DFT results

the reaction CCH2CH2C* → CCH2CHC* + H* on Ru(0001) was studied in harmonic transition-state theory on r²SCAN+rVV10//rev-vdW-DF2 (remark: the same calculation in rev-vdW-DF2 missed its lab check on barriers), where its 200 °C forward rate constant, log10(k/s⁻¹) equals 9.3, its 300 °C forward rate constant, log10(k/s⁻¹) equals 9.9, its 400 °C forward rate constant, log10(k/s⁻¹) equals 10.3 and its 300 °C reverse rate constant per site at unit coverages, log10(k/s⁻¹) equals 6.5. Within harmonic transition-state theory on r²SCAN+rVV10//rev-vdW-DF2, the reaction CH3CH2I* → CH2CH2I* + H* on Mo(110) precovered with 2.7 CH2CHCH2 per nm² (1.12 nm² cell) (remark: the same calculation in rev-vdW-DF2 missed its lab check on clean surfaces' barriers; the barrier may be too high, as the path starts above the reactants' lowest state; the saddle is mainly another motion than the bond's breaking; further bonds break past the saddle) is found to have a 200 °C forward rate constant, log10(k/s⁻¹) of 9.0, a 300 °C forward rate constant, log10(k/s⁻¹) of 9.6, a 400 °C forward rate constant, log10(k/s⁻¹) of 10.0 and a 300 °C reverse rate constant per site at unit coverages, log10(k/s⁻¹) of 9.3. Within harmonic transition-state theory on optB88-vdW//rev-vdW-DF2, the reaction Ir(hfac)(CO)2* + H* → Ir(CO)2* + Hhfac* on Ir(111) (Hhfac: hexafluoroacetylacetone (enol), hfac: hexafluoroacetylacetonate) (remark: the same calculation in rev-vdW-DF2 missed its lab check on barriers; the saddle is only one stage's, and another may be higher; DFT didn't follow the whole path) is found to have a log10(k_f/s⁻¹) at 200 °C, per site at unit coverages of 2.4, a log10(k_f/s⁻¹) at 300 °C, per site at unit coverages of 4.2, a log10(k_f/s⁻¹) at 400 °C, per site at unit coverages of 5.5 and a 300 °C reverse rate constant per site at unit coverages, log10(k/s⁻¹) of 5.9. Within harmonic transition-state theory on optB88-vdW//rev-vdW-DF2, the fragmentation Ta(NH2)F(a) → TaF(a) + NH2(a) on (10-11)-oriented ε-TaN with nitrogen termination (remark: the same calculation in rev-vdW-DF2 missed its lab check on barriers) is found to have a 200 °C forward rate constant, log10(k/s⁻¹) of 6.1, a 300 °C forward rate constant, log10(k/s⁻¹) of 7.3, a 400 °C forward rate constant, log10(k/s⁻¹) of 8.1 and a 300 °C reverse rate constant per site at unit coverages, log10(k/s⁻¹) of 6.4.